DFT results

C6H6CoN8O4 (C2/c, No. 15) was studied in r2SCAN+rVV10, where its nitrogen 2p occupation number per atom equals 2.7, its nitrogen 2p band centre (filled states only, valence band top at zero) equals -5.32 eV, its hydrogen 1s occupation number per atom equals 0.6 and its hydrogen 1s band centre (filled states only, valence band top at zero) equals -7.33 eV.

Within r2SCAN + SOC, CoIrGaAl (F-43m, No. 216) is found to have a magnetic anisotropy energy density of -9.10 MJ/m³ and a magnetocrystalline energy of -2.9 meV per magnetic atom.

Within r2SCAN+rVV10, hexagonal CuS (0001)/tetragonal InGaSb2 (112) [zincblende (110)] is found to have a minimum distance across the interface d_min of 2.37 Å.

Within r²SCAN, La8IrAu2C (P-1, No. 2) is found to have a V_zz at the Ir nucleus of -45.9 ×10²¹ V/m², an EFG asymmetry parameter η at the Ir site of 0.41, an Ir quadrupolar coupling constant C_Q (absolute value) of 906 MHz, an Ir NQR frequency ν_NQR (highest line) of 465 MHz, a V_zz at the Au nucleus of -13.4 ×10²¹ V/m² and an EFG asymmetry parameter η at the Au site of 0.69.

Within r2SCAN+rVV10, C10H17AuCuN6O (P-1, No. 2) is found to have an Au quadrupolar coupling constant C_Q (absolute value) of 864 MHz and an Au NQR frequency ν_NQR (highest line) of 432 MHz.

Fe2Pt2Cu (C2/m, No. 12) was studied in r2SCAN + SOC, where its orbital moment per Fe atom for M ∥ [0.65 0 1] equals 0.074 μ_B, its orbital moment per Pt atom for M ∥ [0.65 0 1] equals 0.088 μ_B, its orbital moment per Cu atom for M ∥ [0.65 0 1] equals -0.006 μ_B, its Fe orbital magnetic moment (spin quantization axis along b) equals 0.064 μ_B, its Pt orbital magnetic moment (spin quantization axis along b) equals 0.083 μ_B and its Cu orbital magnetic moment (spin quantization axis along b) equals -0.002 μ_B.

Within HSE06 + SOC, the interface of In0.3125Al0.6875N with Al0.25Ga0.75N grown on ZnO(0001) (remark: the electron barrier from the first layer into the second missed its lab check) is found to have a calculated bandgap of the first layer of 3.193 eV.

Within r2SCAN + SOC, Zr4MnRu3 (P4/mmm, No. 123) is found to have a local orbital moment on Mn for spin quantisation along the c axis of 0.001 μ_B and a local orbital moment on Mn for spin quantisation along the a axis of 0.003 μ_B.

Within r2SCAN with HSE06 band edges, a cobalt-on-scandium substitution in wolframite-type ScTaO4 (Δμ at the growth limit of lowest defect ΔH_f) is found to have a ΔH_f (E_F = E_VBM + E_g/2) of 0.41 eV.

Au-197 Mossbauer data on AuInS2 (Pccm, No. 49) was studied in r2SCAN+rVV10, where its Au quadrupole splitting equals -5.41 mm/s, its V_zz at the Au nucleus equals -51.0 ×10²¹ V/m² and its EFG asymmetry parameter η at the Au site equals 0.02.

Within r2SCAN + SOC, Pd (R-3m, No. 166) is found to have a magnetic anisotropy energy density of -2.29 MJ/m³ and a magnetocrystalline energy of -0.21 meV per magnetic atom.

Within r2SCAN + SOC, CrP4 (C2/c) is found to have a Cr orbital magnetic moment (spin quantization axis along b) of -0.005 μ_B and an orbital moment per Cr atom for M ∥ [1 0 −0.39] of -0.006 μ_B.